[r2SCAN+rVV10] Pm7AgCl12 in R-3: net moment without 4f moments = 2.71 μB per formula unit, magnetisation without 4f moments = 0.057 T, spin polarisation at Fermi level percent without 4f moments = -49